IrLi₃O₄ (space group P-1) by MGGAC => largest local spin magnetic moment μ_spin 1.154 μB
NbW3S3Se5 (space group Pm) by GFN1-xTB (tight binding) => DOS within ~0.4 eV of E_F 0.376 states/eV per atom